Computed values

compound  space group  case  functional  remark  change in the relaxed work of separation per Si atom (its segregation energy from the crystal to the new surface, negative if it embrittles) [eV]  relative change in the relaxed work of separation (from the pure crystal's) [%]  relaxed work of separation (both faces together) [J/m²]
AlN (aluminum nitride)  P63mc, no. 186  cleavage through a sheet of Si on N sites in the (10-10) plane, wurtzite phase, Si areal density 1.62 nm⁻², i.e. 1 per 4 in-plane primitive cells, no net charge, cleavage between atomic layers separated by 1.79 Å, mixed Al/N termination on each side  r²SCAN+rVV10 on r²SCAN geometries  not checked against measurements; may depend on the slab's thickness  -5.15  -25.5  3.90